Calculated properties

Cd1 O3 Zn2 (#156)
functional: r²SCAN
energy of formation: -1.45 eV/atom

BaPd2Si2 (P4/nmm)
functional: r²SCAN
energy of formation: -0.66 eV/atom

Ba2MgRhO6 (Fm-3m)
functional: PBEsol
remark: not the ground state
energy of formation: -2.10 eV/atom

H6 La1 Na1 Ru1 (#216)
functional: SevenNet-0 (machine-learned potential)
energy of formation: -0.57 eV/atom